DFT results

ωB97M-V//ωB97X-D3(BJ) gives the gas-phase dissociative electron attachment e⁻ + Sr(O2CH)2 → Sr(O2CH) + O2CH⁻ (remark: not checked against measurements) a thermodynamic threshold energy at 0 K of 2.24 eV.
HSE06 (relaxed in HSE06) gives an O2 molecule at an interstitial site in amorphous InGaZnO with an In:Ga:Zn ratio of 5:1:3 (at a site beside a void where it rests at charge 0 as a triplet O2 molecule, with O bonded to Zn at 2.40 Å, In at 2.62 Å, and O bonded to no metal) (remark: a learned potential made the glass; not checked against measurements, and a related check on crystals missed; one site in one model) an effective U of the defect of 0.11 eV.
ωB97X-D3(BJ) gives gaseous CaBr2 (name: calcium dibromide) a zero point energy (ZPE) of 0.039 eV.
r²SCAN predicts that Cl on O's site in amorphous In-Ga-Zn oxide (In:Ga:Zn = 1:3:2) (at an O site originally bonded to Ga at 1.85 Å, In at 2.06 Å, In at 2.12 Å, Zn at 2.47 Å, Fermi level at the conduction band minimum, against ½Cl2 and ½O2) (remark: a learned potential made the glass; not checked against measurements; one site in one model; includes a lasting rearrangement of the glass) has a defect formation energy, q = -1 of 2.77 eV.
ωB97M-V/C-PCM//B3LYP-D4 gives the aqueous reaction of H3PO4 with Si(NH2)F2–NHSiH3 (a molecular model of silicon nitride) to cleave the Si–N linkage (3 further explicit waters, etchant at 1 mol/L, associative path) (remark: this method missed its lab check; in ωB97M-V/SMD it lies below a neighboring minimum, so is no barrier from that side) a G(TS3, H transfer) − G(isolated reactants) at 25 °C of -18.6 kJ/mol and a G(TS4) − G(separated reactants) at 25 °C (TS4 involving 2 H transfers) of -42.7 kJ/mol.
B2GP-PLYP-D3(BJ)//ωB97X-D3(BJ) predicts that the gas-phase dissociative ionization e⁻ + Ir(C5Me5)(CO)2 → Ir(CO)2 + C5Me5⁺ + 2 e⁻ (remark: not checked against measurements) has a thermodynamic threshold energy at 0 K of 11.29 eV.
RPBE//rev-vdW-DF2 predicts that adsorbed H atom on I-precovered Rh(111), I precoverage 6.0 × 10¹⁴ cm⁻² (1.01 nm² cell) (remark: the same calculation in rev-vdW-DF2 missed its lab check on clean surfaces) has a formation energy referenced to gas-phase H2 of -0.14 eV and a coverage-induced change in adsorption energy from the clean surface (positive if weaker) of 0.24 eV.
TASK on r²SCAN+rVV10 geometries predicts that a shorted capacitor of wurtzite AlN (0001) between Pt(001) electrodes (8 cation planes thick, fcc Pt strained to fit the film, abrupt single-domain model) (remark: not checked against measurements) has a normal component of the electric field within the film (negative if directed against the polarisation) of 1.1 MV/cm.
PBEsol gives polar o-ZrO2 with 18.8% of the cations replaced by Sn (stress-free, one quasi-random Zr26Sn6O64 cell, uniform polarization reversal through the tetragonal structure) (remark: not checked against measurements) an energy barrier for polarization reversal of 32.4 meV per formula unit, an energy of the switched state referenced to the as-built state, dopants staying on the same sites of 1.6 meV per formula unit and a Ps along c (ΔP/2) of 46.2 μC/cm2.
transition-state theory on CCSD(T)//PBE0-D3(BJ) predicts that the gas-phase reaction P(iBu)3 → PH(iBu)2 + Me2C=CH2 (remark: not checked against measurements) has a log10(k∞/s⁻¹) at 200 °C of -20.8, a log10(k∞/s⁻¹) at 300 °C of -14.8 and a log10(k∞/s⁻¹) at 400 °C of -10.5.
ωB97M-V//ωB97X-D3(BJ) gives gaseous ZrH3(SH) (name: trihydrido(sulfanyl)zirconium) a S 3p weight in the hole orbital created by vertical ionization of 79 %, a H 1s weight in the hole orbital created by vertical ionization of 12 %, a Zr 4d weight in the hole orbital created by vertical ionization of 7 % and a r_rms of the orbital vacated on vertical ionisation of 1.7 Å.
r²SCAN+rVV10 gives MoO2Cl2 adsorbed on a full inhibitor layer of butanethiol (bound by BuSH + OH* → C4H9S* + H2O; 2.7 per nm²), less one molecule per cell, on amorphous TiO2 with 4.1 OH per nm² (1.46 nm² cell) (remark: one patch of a glass that a learned potential made) a minimum O(molecule)–Ti(surface) distance of 2.15 Å, a minimum Cl(molecule)–Ti(surface) distance of 2.49 Å, a minimum Mo(molecule)–S(inhibitor) distance of 2.50 Å, a z-position of the precursor Mo relative to the top heavy atom of the undisturbed layer of -0.5 Å and a Q_Bader(adsorbate) of -0.26 e.
r²SCAN+rVV10 on r²SCAN geometries predicts that one impact of a neutral 14.3 eV Xe atom on bare Pt(111) (incident at 45° from the normal, on a line that passes 0.44 Å from Pt at the top and 1.89 Å from Pt at the top, slab at 0 K, at the moment of the greatest force on the projectile) (remark: not checked against measurements; one trajectory, not a mean) has a P.E. w.r.t. the resting slab and a non-interacting projectile of 6.64 eV.
HSE06 gives interstitial C next to interstitial C in 4H-SiC [P63mc] (4H polytype, charge +1, spin 1/2, about Cs symmetry, nucleus: Si with 4 C at 1.81 to 1.86 Å, 2.68 Å from the atom with the most spin) a Voronoi spin population of the atom of 0.075 electrons, a l = 0 projected spin population in the atom's PAW sphere of 0.005 electrons, a site-projected net spin of p character (PAW sphere) of 0.053 electrons and an integrated d spin density inside the atomic PAW sphere of 0.010 electrons.
ωB97M-V//ωB97X-D3(BJ) gives the reaction GeCl3(NiPr2)(g) → GeCl2(NiPr2)(g) + Cl(g) (remark: not checked against measurements) a dissociation energy at 0 K of 3.81 eV.
r²SCAN predicts that Pca2₁ Hf0.5Zr0.5O2 with 3.12% Al on cation sites and 1.56% F on anion sites (stress-free, one quasi-random Zr16Hf15AlO63F cell, single domain, axis 1 the long one and 3 along the polarization as counted from fluorite) (remark: not checked against measurements) has a stiffness tensor element c11 of 342 GPa, a stiffness tensor element c22 of 394 GPa, a stiffness tensor element c33 of 392 GPa, a stiffness tensor element c23 of 130 GPa, a stiffness tensor element c13 of 98 GPa and a stiffness tensor element c12 of 130 GPa.
optB88-vdW//rev-vdW-DF2 gives AlH3Cl(ads) → AlH3(ads) + Cl(ads) on the Ir(111) surface (remark: the same calculation in rev-vdW-DF2 missed its lab check; a bond is so stretched that an adsorbate may be little more than its pieces; the barrier may be far too high, as the path may not begin at the reactant's lowest pose) an energy barrier for the surface reaction from the adsorbed initial state of 1.25 eV.
ωB97M-V/SMD//B3LYP-D4 with 12 explicit outer waters gives the acid ionization of [Fe(H2O)6]³⁺ in water to H⁺ and the conjugate base [Fe(OH)(H2O)5]²⁺ (remark: this method missed its lab check; the method's mean absolute error on like measurements is 1.6 log units) a −log Ka at 25 °C of 1.7 and a standard-state reaction Gibbs free energy (25 °C) of 9.8 kJ/mol.
HSE06 gives the phosphorus monovacancy (V_P) in InP (charge +1) (remark: a lower structure may have been missed; this charge state may not be the stable one) a radial distance r from the vacancy site to each of the 2 nearest In atoms of 2.18 Å and a radial distance r from the vacancy to its 3rd to 4th nearest indium atoms of 2.96 Å.
RPBE on r²SCAN geometries predicts that Au on Ta's site in amorphous Ta2N (mean over sites) (remark: not checked against measurements; a learned potential made the glass; some hops differ from the host atom's; only 1 site gave a value; sites were chosen for an easy hop of the host's atom) has an energy gained on bringing a Ta vacancy from far away to a neighbouring site of 0.53 eV and a relative activation energy for vacancy hopping vs Ta (barrier difference less binding) of -0.95 eV.
LDA predicts that tetragonal (P42/nmc) HfO2 with P on 12.5% of the cation sites and compensating vacancies on 3.12% of the cation sites (stress-free, one quasi-random Hf27P4O64 cell) (remark: the same calculation in r2SCAN+rVV10 missed its lab check; the tetragonal cell is distorted, and is tetragonal only on average) has an energy above the monoclinic phase of -1.5 meV per formula unit.
B3LYP-D4/C-PCM with no outer waters predicts that aqueous-phase [Co(C4H4O6)(H2O)3] (octahedral, quartet, ligand bound by 1 alcohol OH and 2 carboxyl O, protonated at alcohol O and coordinated alcohol O; ligand, in any protonation state: L-tartrate) has a highest normal-mode frequency (harmonic) of 3830 cm⁻¹.
ωB97M-V//r²SCAN+rVV10 gives the reaction O-H* + Ru(EtCp)(dmpd) → O-Ru(EtCp)* + Hdmpd (Ru(EtCp)(dmpd) = (2,4-dimethylpentadienyl)(ethylcyclopentadienyl)ruthenium) at a full inhibitor layer of butylphosphonic acid (bound by BuPO3H2 + OH* → PC4H10O3* + H2O; 3.4 per nm²), less one molecule per cell, on amorphous SiO2 with 4.1 OH per nm² (1.45 nm² cell) (remark: not checked against measurements; one patch of a glass that a learned potential made; the slab has a lower form) a ΔE, separated reactants → adsorbed products of 0.56 eV and an overall reaction energy, separated reactants to separated products of 0.69 eV.
PBEsol on HSE06 geometries gives the vacancy–vacancy complex (VP–VGa) in GaP (charge +1, spin 1/2, about Cs symmetry, nucleus: P with 3 Ga at 2.31 to 2.34 Å, 3.6 Å from the atom with the most spin, mean of 2 alike) a Voronoi spin population of the atom of 0.066 electrons.